Formula	Symmetry	Method	Remark	Electron effective mass [m_e]
SnGe2SiTe5S3	No. 1	SCAN+rVV10	-	0.55
CdNa2SiSe4	No. 121	HSE06	-	0.21
SnTiSi2O8	No. 47	LDA+U	-	0.89
Cr2Se2ClI	Pmm2	r2SCAN+rVV10	doubtful	0.61
Ba3CaLa2Nb2O12	Pm	SCAN+rVV10	doubtful	1.04
Mg2Sn2Pb4Te3S5	No. 1	PBEsol	doubtful	0.27
CoCl3	No. 148	HSE06	doubtful	2.63
Li2TeF6	No. 162	TASK	doubtful	2.04